Simulation summary

Task: estimate the hybrid DFT (HSE06) result for ZnTe in P6422 (-1.6% uniaxial strain along [1-100]).
Answer: theoretical energy band gap 1.4 eV
When unstrained ZnTe (cubic, F-43m) is measured, the band gap is 2.26 eV (300 K).

Task: estimate the WC result for tetragonal intermetallic W₂RuNi in P4/mmm, No. 123.
Answer: D(E) averaged from about 0.2 eV below to about 0.2 eV above E_F 0.564 states/eV per atom and Fermi-surface average of v_F 5.056 10⁵ m/s

Task: estimate the vdW-DF-cx result for orthorhombic intermetallic CoNiAgIr in Pmm2, No. 25.
Answer: theoretical energy band gap 0.0 eV

Q: What does DFT (PBEsol) give for cubic gadolinium scandium oxide Gd₃ScO in Pm3̄m, No. 221 (remark: not the ground state)?
A: The lattice constant a is 4.827 angstrom, the ρ_calc is 7.866 g cm⁻³, the average nearest-neighbour interatomic distance is 2.613 angstrom, the shortest Gd nearest-neighbour distance is 2.413 angstrom and the longest center-to-vertex distance in the Gd coordination polyhedron is 2.413 angstrom.

Task: estimate the SevenNet-0 (machine-learned potential) result for tetragonal intermetallic AlNiCu in P4mm, No. 99 (remark: without LO-TO splitting).
Answer: highest phonon wavenumber at q = 0 (without LO–TO splitting) 355 cm⁻¹

Task: estimate the hybrid DFT (HSE06) result for tetragonal lanthanum nickel palladium arsenide LaNiPdAs₂ in I4̄m2, No. 119 (+1.5% biaxial (110) strain at constant perpendicular cell length).
Answer: theoretical energy band gap 0.0 eV

Task: estimate the DFT-LDA result for CsPbCO3F in P-6m2 (remark: doubtful: it includes the strain energy of another functional's geometry).
Answer: heat of formation -2.0 eV/atom

Q: What does DFT (r2SCAN) give for orthorhombic germanium ditelluride (GeTe₂) in Fdd2, No. 43?
A: The lattice constant a is 13.58 angstrom, the unit-cell parameter b is 25.95 angstrom, the lattice parameter c is 7.813 angstrom, the ρ_calc is 4.746 g cm⁻³, the average nearest-neighbour interatomic distance is 2.595 angstrom and the shortest Ge nearest-neighbour distance is 2.588 angstrom.